Computed values

With PBEsol, we obtain for Cd₃SeTe₂ in C2/c, No. 15 a density of states within about 0.4 eV of the Fermi energy of 0.372 states/eV per atom.
With MACE-MPA-0 (machine-learned potential), we obtain for K₄Ta₃NbO₁₂ in Im-3m, No. 229 a lowest zone-center optical phonon frequency (negative if imaginary) of -109.0 cm^-1.
Calculations on C₄H₄O₂ in P-1, No. 2 with LDA yield a calculated bandgap energy of 3.77 eV.
With r²SCAN, we obtain for CoNi₃Ge₂ in P4mm, No. 99 (+2.4% biaxial strain in the (001) plane) a reflectance at 589 nm of 57.52 %, an optical constant n at 589 nm of 3.222, an absorption index k at 589 nm of 3.538, an optical constant n at 193 nm of 1.371 and an absorption index k at 193 nm of 2.018.
With PBEsol, we obtain for a 2D slab of WSSe a harmonic mean of the directional hole effective masses of 0.459 m_e and an average in-plane Young's modulus of the sheet of 137.0 N/m.
Calculations on CuBSSe in Cc, No. 9 (at 4 GPa) with PBEsol yield a calculated smallest valence-to-conduction band gap at the same k-point of 1.210 eV.
With HSE12, we obtain for LaCuPb in P6₃mc, No. 186 a density of states within about 0.2 eV of the Fermi energy of 0.123 states/eV per atom.
With r2SCAN+D4, we obtain for C₈H₄Sb₂ in P2₁/c, No. 14 (remark: doubtful: it includes the strain energy of another functional's geometry) a ΔEf of 0.46 eV/atom.